Formula, Case, Theory, Remark, "log10 of the probability of reaction per impinging gas molecule at 300 °C, provided the layer does not block it"
MoO₂Cl₂* → MoOCl₂* + O* on Mo(321) precovered with 10.8 O/nm², periodic surface cell of 1.11 square nanometres, harmonic transition-state theory on rev-vdW-DF2, "this method missed its lab check on clean surfaces' barriers; the barrier may be far too high, as the path may not begin at the reactant's lowest pose; the saddle has no imaginary mode on a rigid slab; the layer rearranges into a higher form than its reference, and a lower one may exist; an earlier saddle may be higher; may be too fast, as any rise to the separated fragments isn't counted", 0.0
reaction Ru(C6H6)(chd)* → Ru(cyclo[CH2CHCHCHCHCH])(C6H6)* + H* on Ru(0001) precovered with 1.3 chd per nm², "1.59 nm² cell, chd: 1,3-cyclohexadiene", harmonic transition-state theory on RPBE//rev-vdW-DF2, "the search may have missed a lower arrangement of the layer; any barrier to entering the layer is left out; may be too fast, as any rise to the separated fragments isn't counted", -16.5